interstitial H near the interface of amorphous HfO2 on amorphous Al2O3, 1.1 Å into the amorphous Al2O3 from interface 1, bonded to 1 O at charge +1, bonded to 1 Al + 1 Hf at charge -1
functional: r2SCAN
remark: one site in one model; a metastable level in HSE06; the same calculation in HSE06 missed its lab check
transition level above valence band of amorphous HfO2 (0/-1): 1.33 eV